Computed values

[DFT-r2SCAN] rhombohedral Au5BaIn [R-3m]: small-sphere absorption in water over the 400–700 nm range = 22 μm²/μm³, small-sphere absorption in water over the 700–1350 nm range = 4.0 μm²/μm³